Simulation summary

Task: estimate the r2SCAN+rVV10 result for the reaction HfCl4 → HfCl3* + Cl* (dissociative adsorption) on pristine amorphous Al2O3 (in-plane supercell area of 1.11 nm²) (remark: this method missed its lab check on barriers; one patch of a glass that a learned potential made).
Answer: barrier height ΔE‡ referenced to the adsorbed reactant state 0.13 eV, energy of the activated complex with the isolated reactants taken as zero -3.01 eV and activation energy of the backward reaction 0.28 eV

Q: What does r2SCAN+rVV10 give for the reaction OH* + EtOH → OEt* + H2O (EtOH = ethanol) on β-Si3N4(0001) with 6.0 OH and 6.0 NH per nm² (1.50 nm² cell) (remark: this method missed its lab check on barriers; the slab has a lower form)?
A: The transition-state energy relative to the adsorbed state is 2.20 eV and the transition-state level, with the zero of energy at the separated reactants is 1.41 eV.

Q: What does RPBE//r2SCAN+rVV10 give for the reaction SiH2Cl* → SiHCl* + H* (decomposition of an adsorbed fragment; the group's H moves to a surface Si atom that is three or more bonds from its site, and its Si atom bonds to a surface Si atom that is two bonds from its site) at the two atoms of one dimer (Si-SiH2Cl and Si-Cl) on otherwise clean Si(001)-2×1 with its in-plane lattice constant strained by −1.5% (A = 2.29 nm² per surface cell) (remark: r2SCAN+rVV10 missed its lab check on barriers; a lower path may exist)?
A: The activation barrier is 1.68 eV and the barrier for the reverse reaction is 2.35 eV.

Task: estimate the rev-vdW-DF2//r2SCAN+rVV10 result for the reaction OH* + BuSH → SBu* + H2O (BuSH = butanethiol) on Si0.5Ge0.5(100), with OH on each dimer's Si and H on its Ge, on alternate sides of the row (1.22 nm² cell) (remark: r2SCAN+rVV10 missed its lab check on barriers; one random arrangement of the alloy).
Answer: transition-state energy relative to the adsorbed state 1.27 eV and transition-state level, with the zero of energy at the separated reactants 0.64 eV

Task: estimate the HSE06-D3(BJ)//r2SCAN+rVV10 result for the reaction Ru(acac)2(CO)2 → Ru(acac)2(CO)* + CO (Ru(acac)2(CO)2 = bis(acetylacetonato)dicarbonylruthenium) at a full inhibitor layer of acetic acid (bound by AcOH + OH* → C2H3O2* + H2O; 3.4 per nm²) on amorphous SiO2 with 4.1 OH per nm² (1.45 nm² cell) (remark: not checked against measurements; an unconfirmed saddle; crowded by its periodic images; one patch of a glass that a learned potential made; the slab has a lower form).
Answer: transition-state energy relative to the adsorbed state 2.06 eV

Q: What does optB88-vdW//r2SCAN+rVV10 give for the reaction [CH3S]* + MoCl5 → Cl* + [CH3S]MoCl4* at a full inhibitor layer of methanethiol (bound by MeSH → CH3S* + ½ H2; 8.1 per nm²) on bare W(110) (1.48 nm² cell) (remark: not checked against measurements; a lower path may exist; from a constrained structure, not a true saddle; the adsorbed precursor is ionized, so this holds only at about one per cell)?
A: The transition-state energy relative to the adsorbed state is 3.04 eV.

Q: What does HSE06-D3(BJ)//r2SCAN+rVV10 give for the etch step *HfBr + HBr(g) → *HfBr-Br + H (on 1 O) (HBr splitting its H-Br bond; once the site has reacted with 1 HBr) on bare amorphous HfO2 surface (surface area of 1.19 nm² per cell) (remark: not checked against measurements; a barrierless path may exist; a lower path may exist; one patch of a glass that a learned potential made)?
A: The intrinsic barrier from the adsorbed state is 0.74 eV and the relative energy of the transition state, with the separated reactants as zero is -0.02 eV.

Q: What does RPBE//r2SCAN+rVV10 give for the reaction Si-H* + SiMe3(NMe2) → Si-SiMe3* + HNMe2 (ligand exchange on a hydrogen-ended surface) on 4H-SiC(0001), with one H on each top Si atom (A = 0.98 nm² per surface cell) (remark: not checked against measurements; on the hexagonally stacked one of this polytype's two terraces)?
A: The forward reaction barrier from the adsorbed state is 3.14 eV, the ΔE‡ measured from the infinitely separated reactants is 3.38 eV, the barrier for the back reaction of the adsorbed products is 1.92 eV and the overall activation energy, largest rise from any state to a later one, with desorption included is 3.38 eV.

Q: What does optB88-vdW//r2SCAN+rVV10 give for the reaction O-H* + Ru(EtCp)2 → O-Ru(EtCp)* + EtCpH (Ru(EtCp)2 = bis(ethylcyclopentadienyl)ruthenium) at a full inhibitor layer of (dimethylamino)trimethylsilane (bound by SiMe3(NMe2) + H* → SiC3H9* + C2H7N; 3.4 per nm²) on a-InGaZnO4 with a surface OH coverage of 6.9 per nm² (A = 1.16 nm² per cell) (remark: not checked against measurements; crowded by its periodic images; from a constrained structure, not a true saddle; one patch of a glass that a learned potential made; the slab has a lower form)?
A: The transition-state energy relative to the adsorbed state is 5.14 eV.

Q: What does rev-vdW-DF2//r2SCAN+rVV10 give for the reaction Me* + H* → CH4 (ligand's removal by adsorbed hydrogen; following CH4 → Me* + H*) on bare Ru(0001) (1.01 nm² cell) (remark: not checked against measurements)?
A: The activation barrier is 1.07 eV and the barrier for the back reaction of the adsorbed products is 0.63 eV.

Q: What does r2SCAN on r2SCAN+rVV10 geometries give for the reaction Al-O + H2O → Al-OH + H-O of one molecule with one Al-O bond in a-Al2SiO5 (representative scissile bond of 1.81 Å, attacked Al center 4-fold coordinated by O, departing O 3-fold by Al, angled 110° and 115° from that bond) (remark: barely checked against measurements; a learned potential made the glass; other bonds change too; probably about 0.2 eV too low, to judge by coupled cluster on molecules; the search is unsure in glasses with a metal; includes the molecule's move from another atom, where it may react more easily; the attacked bond doesn't fully break)?
A: The Ea (from the molecule's lowest state next to the bond) is 2.15 eV.

Q: What does HSE06-D3(BJ)//r2SCAN+rVV10 with a ωB97M-V cluster correction give for the etch step (*Ge)3GeCl + MeOH(g) → (*Ge)3Ge(OCH3) + HCl(g) (MeOH replacing Cl) on (111)-oriented germanium in which every top surface atom carries one Cl atom (simulation cell of 1.25 nm²) (remark: r2SCAN+rVV10 missed its lab check on barriers)?
A: The ΔE‡ relative to the adsorbed reactants is 1.20 eV, the transition-state energy minus the sum of the isolated reactant energies is 1.01 eV, the transition-state energy relative to the adsorbed products is 0.74 eV and the overall activation energy (maximum energy rise from any state to any later state, desorption included) is 1.20 eV.

Task: estimate the optB88-vdW//r2SCAN+rVV10 result for the reaction O-H* + Mo(cht)(CO)3 → O-Mo(CO)3(cht·H)* (Mo(cht)(CO)3 = tricarbonyl(cycloheptatriene)molybdenum) on a-TiO2 with a surface OH coverage of 4.1 per nm² (A = 1.46 nm² per cell) (remark: r2SCAN+rVV10 missed its lab check on barriers; one patch of a glass that a learned potential made).
Answer: transition-state energy relative to the adsorbed state 0.76 eV and transition-state level, with the zero of energy at the separated reactants -0.43 eV

Task: estimate the rev-vdW-DF2//r2SCAN+rVV10 result for the etch step *Ti + *OH + HF(g) → *Ti-F + H2O(g) (HF turning OH into H2O) on TiN(111), with a full layer of O in the places of the next N, and H on one O in three (surface area of 0.93 nm² per cell) (remark: not checked against measurements).
Answer: intrinsic barrier from the adsorbed state 1.91 eV, relative energy of the transition state, with the separated reactants as zero 1.29 eV and ETS − E_intermediate for the reverse step 1.97 eV